* amorphous InGaZnO4 of low density (5.24 g/cm³), O atom (bonded to 1 In and 2 Zn; 3.84 Å from the defect) at an O vacancy (charge 0; the missing O was bonded to 1 In, 1 Ga and 1 Zn; nearest metals Ga at 1.5 Å, In at 1.9 Å, Zn at 3.0 Å, Zn at 3.4 Å and Zn at 3.7 Å): DFT (r2SCAN) (remark: not checked against measurements; a learned potential made the glass; with the core hole its sign may differ) O 1s binding energy shift without final-state effects, relative to the O average in the defect-free film 0.07 eV, defect-induced initial-state shift in the O 1s binding energy of the same atom 0.44 eV